near-interfacial V_O defect with one H atom added, a-HfO2 on a-InGa3Zn2O8, 0.7 Å into the amorphous InGa3Zn2O8 from interface 1 by r2SCAN (remark: one site in one model; shallow levels aren't counted; the passivant doesn't stay bonded at the defect; its depth differs with its charge) -> lowest-formation-energy charge state across the whole amorphous InGa3Zn2O8 band gap 3 e